Simulation summary

At the Boltzmann equation in r2SCAN+D4 level, La₄Rh₂Br₃ [P3̄m1, no. 164] shows a relative coherence contribution to the lattice thermal conductivity at room temperature (BTE, r2SCAN) of 4.16 % and a r2SCAN+vdW average phonon linewidth-to-frequency ratio at room temperature of 2.0 %.